| Crystal | Symmetry | System | Theory | Remark | Result |
|---|---|---|---|---|---|
| adsorbate-free Rh(111) | - | band of the symmetric C-H stretch of CH3 bonded to O (one mode per cell) at the reacting site before the step OMe* → O* + CH3* (earlier: OMe is adsorbed alone), A_cell = 1.0 nm² | DFT-PBEsol | such values missed their lab check in r2SCAN+rVV10 | harmonic wavenumber 2933 cm-1 |
| beta-SiC | - | boron replacing silicon neighboring boron replacing silicon, 3C polytype, charge 0, Cs symmetry, local vibrational mode: the highest of 4, mainly a stretch of C-B | DFT-r2SCAN | may lie within the host's longitudinal optical band | harmonic wavenumber 975 cm-1; harmonic wavenumber (¹⁰B in place of ¹¹B at both of the defect's B) 998 cm-1 |
| 2×1-reconstructed (100) face of germanium with each row consisting of identically oriented SH–Ge–Ge–H dimers | - | gain peak (mostly the rock of CH3 bonded to N; the 2nd highest in wavenumber of 3 such) in the infrared difference spectrum (after less before, reacting groups only, field normal to the surface, 20 cm-1 line width) of the step S-H* + Hf(NMe2)4 → S-Hf(NMe2)3* + HNMe2, A_cell = 1.3 nm² | r²SCAN+rVV10 | the product may have lower forms | harmonic wavenumber 1149 cm-1 |
| bare monoclinic HfO₂ (1̄11) slab | - | band of the symmetric Si-C stretch of CH3 bonded to Si (one mode per cell) at the reacting site after the step SiMe2(NMe2)2 → SiMe2(NMe2)* + NMe2*, A_cell = 1.3 nm² | r²SCAN+rVV10 | such values missed their lab check in r2SCAN+rVV10; the product may have lower forms | harmonic wavenumber 694 cm-1; harmonic wavenumber with D in place of H 598 cm-1 |
| GaAs | - | arsenic vacancy defect neighboring carbon replacing arsenic, charge +2, Cs symmetry, local vibrational mode: the highest of 3, mainly a stretch of Ga-C | DFT-r2SCAN | - | harmonic wavenumber 629 cm-1; harmonic wavenumber (64-site cell, one k-point) 637 cm-1; harmonic wavenumber (¹³C in place of ¹²C at the defect's C) 606 cm-1 |
| OH-terminated α-cristobalite SiO₂(101) with 4.9 single Si-OH groups per nm² | - | band of the symmetric C-H stretch of CH3 bonded to O (3 modes per cell) at the reacting site after the step O-H* + Si(nPr)(OMe)3 → O-Si(OMe)3* + C3H8, A_cell = 1.6 nm² | rev-vdW-DF2 | such values missed their lab check in r2SCAN+rVV10; the product may have lower forms | harmonic wavenumber (intensity-weighted mean) 2936 cm-1 |
| tungstenite (WS₂) | P6₃/mmc | carbon replacing sulfur neighboring carbon replacing sulfur, 2H polytype, at the measured lattice, charge -2, D3h symmetry, local vibrational mode: the 3rd highest of 5, shared by the defect's C and C | RPBE | - | harmonic wavenumber 641 cm-1 |
| 2H-MoS₂ | - | chlorine replacing sulfur neighboring carbon replacing sulfur, 2H polytype, at the measured lattice, charge +1, C3v symmetry, local vibrational mode: the 2nd highest of 2, 2-fold degenerate | DFT-r2SCAN | - | harmonic wavenumber 616 cm-1; harmonic wavenumber (from the fewer displacements used to compare functionals) 623 cm-1; harmonic wavenumber (¹³C in place of ¹²C at the defect's C) 594 cm-1 |
| 2H-WSe₂ | - | hydrogen in an interstitial position neighboring oxygen replacing selenium, 2H polytype, at the measured lattice, charge +1, C3v symmetry, local vibrational mode: the 3rd highest of 4 | DFT-HSE06 | - | harmonic wavenumber 487 cm-1 |
| adsorbate-free Mo(110) | - | band of the antisymmetric deformation of CH3 bonded to Mo and Si (the higher in wavenumber of 2 such; 2 modes per cell) at the reacting site before the step F* + SiMe3* → SiMe3F (earlier: SiMe3F dissociates at its bond to F), A_cell = 1.1 nm² | r²SCAN+rVV10 | such values missed their lab check in r2SCAN+rVV10 | harmonic wavenumber (intensity-weighted mean) 1456 cm-1; harmonic wavenumber with D in place of H 1055 cm-1 |
| H-terminated Si(100)-(2×1) (one H per dimer atom) | - | band of the symmetric C-H stretch of CH2 bonded to C and N (3 modes per cell) at the reacting site after the step Si-H* + Hf(NEt2)4 → Si-Hf(NEt2)3* + HNEt2, A_cell = 1.2 nm² | r²SCAN+rVV10 | the product may have lower forms | harmonic wavenumber (intensity-weighted mean) 2930 cm-1; anharmonic wavenumber (Morse estimate) 2792 cm-1; harmonic wavenumber with D in place of H 2130 cm-1 |
| hexagonal La2O3 | P-3m1 | Si on La's site next to a vacancy of O, charge +2, at a 6-fold site of O, C1 but nearly Cs symmetry, local vibrational mode: the 2nd highest of 4, mainly a stretch of O-Si | RPBE at r²SCAN's lattice | its lab check passed, but had no case like this | harmonic wavenumber 821 cm-1 |
| adsorbate-free Ru(0001) | - | band of the antisymmetric deformation of CH3 bonded to N (mixed with the umbrella of CH3 bonded to N; the lower in wavenumber of 2 such; 4 modes per cell) at the reacting site after the step Ta(NMe2)5 → Ta(NMe2)4* + NMe2*, A_cell = 1.0 nm² | rev-vdW-DF2 | such values missed their lab check in r2SCAN+rVV10; the product may have lower forms | harmonic wavenumber (intensity-weighted mean) 1352 cm-1 |
| amorphous InGaZnO₄ surface with 6.9 OH groups per nm² | - | band of the bend of OH bonded to Ga (the higher in wavenumber of 2 such; one mode per cell) at the reacting site before the step O-GaMe2* + H2O → O-GaMe(OH)* + CH4 (earlier: GaMe3 binds at O-H and loses Me as CH4), A_cell = 1.2 nm² | rev-vdW-DF2 | such values missed their lab check in r2SCAN+rVV10; one small patch, and a learned potential made the glass | harmonic wavenumber 879 cm-1 |
| zinc-blende InP | F-43m | Cd on In's site next to P on In's site, charge +1, Cs symmetry, local vibrational mode: the 4th highest of 9 found about its light atoms, mostly of atoms other than the defect's P, in a phonon gap | DFT-r2SCAN | its lab check passed, but had no case like this; further local modes may be missing | harmonic wavenumber 263 cm-1 |
| GaN | - | manganese replacing gallium neighboring boron replacing gallium, charge +1, C1 symmetry, local vibrational mode: the 3rd highest of 10 | PBEsol at r²SCAN's lattice | may lie within the host's longitudinal optical band | harmonic wavenumber 737 cm-1 |
| β-Si₃N₄(0001) with 6.0 OH/nm² and 6.0 NH/nm² | - | loss peak (mostly the bend of NH bonded to two Si) in the infrared difference spectrum (after less before, reacting groups only, field normal to the surface, 20 cm-1 line width) of the step O-H* + SiMe3(NMe2) → O-SiMe3* + HNMe2, A_cell = 1.5 nm² | r²SCAN+rVV10 | such values missed their lab check in r2SCAN+rVV10; the product may have lower forms | harmonic wavenumber 1199 cm-1 |
| bixbyite Sc₂O₃ | - | nitrogen replacing oxygen neighboring aluminum replacing scandium, charge +4, C1 symmetry, local vibrational mode: the highest of 6 found about its light atoms | HSE06 at r²SCAN's lattice | its lab check passed, but had no case like this | harmonic wavenumber 1330 cm-1 |
| adsorbate-free β-Ga₂O₃(010) surface | - | band of the antisymmetric Mo-O stretch of O bonded to Ga and Mo (mixed with the Ga-O stretch of O bonded to Ga and Mo; one mode per cell) at the reacting site after the step MoO2Cl2 → MoO2Cl* + Cl*, A_cell = 1.4 nm² | r²SCAN+rVV10 | such values missed their lab check in r2SCAN+rVV10; other bonds also changed, which the equation doesn't show; the product may have lower forms | harmonic wavenumber 830 cm-1 |
| cubic Y₂O₃ | - | oxygen vacancy defect neighboring silicon replacing yttrium, charge +2, C1 symmetry, local vibrational mode: the 3rd highest of 4, mainly a stretch of O-Si | DFT-r2SCAN | its lab check passed, but had no case like this | harmonic wavenumber 765 cm-1; harmonic wavenumber (³⁰Si in place of ²⁸Si at the defect's Si) 756 cm-1; harmonic wavenumber (¹⁸O in place of ¹⁶O at an O 1.69 Å from the defect's Si) 745 cm-1 |
| adsorbate-free Co(0001) | - | band of the bend of NH bonded to C and two Co (mixed with the bend of CH bonded to two C; C-C stretch of CH bonded to two C; the 2nd highest in wavenumber of 3 such; one mode per cell) at the reacting site after the step aniline → NHPh* + H* (aniline dissociates at a bond to H), A_cell = 0.8 nm² | rev-vdW-DF2 | such values missed their lab check in r2SCAN+rVV10; the product may have lower forms | harmonic wavenumber 752 cm-1 |
| hydroxylated m-ZrO₂(1̄11) surface at a bridging OH coverage of 4.5 nm⁻² | - | band of the O-H stretch of OH bonded to Hf and two Zr (one mode per cell) at the reacting site before the step O-HfCl3* + H2O → O-HfCl2(OH)* + HCl (earlier: HfCl4 binds at O-H and loses Cl as HCl), A_cell = 1.3 nm² | DFT-PBEsol | such values missed their lab check in r2SCAN+rVV10 | harmonic wavenumber 3617 cm-1 |
| AlN | - | yttrium replacing aluminum neighboring boron replacing aluminum, charge +1, Cs symmetry, local vibrational mode: the highest of 2, mainly a stretch of N-B | RPBE at r²SCAN's lattice | - | harmonic wavenumber 1093 cm-1 |
| GaP | - | silicon replacing gallium neighboring nitrogen replacing phosphorus, charge 0, C3v symmetry, local vibrational mode: the 2nd highest of 2, shared by the defect's N and Si, 2-fold degenerate | HSE06 at r²SCAN's lattice | - | harmonic wavenumber (64-site cell, one k-point) 435 cm-1 |
| hydroxyl-terminated α-Al₂O₃(0001) (15.3 μ-OH/nm²) | - | band of the bend of OH bonded to two Al (mixed with the Si-O stretch of O bonded to two Al and Si; the 2nd highest in wavenumber of 3 such; one mode per cell) at the reacting site before the step O-SiMe3* + Al2Me6 → O-Al2Me5* + SiMe4 (earlier: SiMe3(NMe2) binds at O-H and loses NMe2 as HNMe2), A_cell = 1.4 nm² | DFT-PBEsol | such values missed their lab check in r2SCAN+rVV10 | harmonic wavenumber 868 cm-1 |
| bixbyite In₂O₃(111) hydroxylated to 3.4 bridging OH groups per nm² | - | band of the In-O stretch of OH bonded to Hf and In (mixed with the symmetric In-O stretch of OH bonded to three In; one mode per cell) at the reacting site after the step O-H* + HfCl4 → O-HfCl3* + HCl, A_cell = 1.8 nm² | DFT-PBEsol | such values missed their lab check in r2SCAN+rVV10; the product may have lower forms; less sure, as it couples to atoms that were held | harmonic wavenumber 387 cm-1 |
| bare Ir(111) | - | band of the Ir-C stretch of CH3 bonded to Ir (one mode per cell) at the reacting site before the step Me* + H* → CH4 (earlier: CH4 dissociates at a bond to H), 1.0 nm² cell | r²SCAN+rVV10 | such values missed their lab check in r2SCAN+rVV10 | harmonic wavenumber 512 cm-1; harmonic wavenumber with D in place of H 474 cm-1 |